| Crystal | Case | Method | Remark | Result |
|---|---|---|---|---|
| sulfur at the coincidence-lattice interface of iridium (111) with the tantalum-terminated (0001) face of WC-type TaN | Γ = 1/1.02 atoms/nm², 16:13 interface supercell, twisted by 13.9°, TaN lattice strained 2.7% and 2.7% | DFT (PBEsol) | not checked against measurements; an idealized interface, with no sites tried inside the TaN | impurity segregation energy from substitutional solution in bulk iridium, energetically most favourable site (negative if bound) -1.07 eV |
| Al solute at the Σ3 (112)[1-10] STGB in fcc Ir | one Ir atom replaced by solute per 0.72 nm² of GB, 1.4 Å from the boundary plane | DFT (r2SCAN) | this method missed its lab check | E_seg relative to a substitutional site in bulk Ir (negative if bound) -0.08 eV |